First-principles data

DD-r2SCANH run on C2Mg in C2/m finished: calculated band gap = 4.19 eV
PET-MAD-S 1.6 (machine-learned potential) run on LuS4Ta in C2/c finished: average volume per atom = 21.0 A^3/atom
MACE-MPA-0 (machine-learned potential) run on Mg3ZnSi2O8 in Cm, +3% uniaxial strain along [001] finished: lowest q = 0 optical phonon frequency ν_opt (minus sign if imaginary) = 72.28 cm⁻¹
r2SCAN+D4 run on Ba2Br2CN2 in C2/m, -0.5% biaxial strain in the (001) plane finished: average volume per atom = 26.5 A^3/atom